We ran DFT-PBEsol on Al₈Ca₃Ba (#156) and found that its lattice parameter a is 5.734 Å and its unit-cell parameter c is 9.239 Å.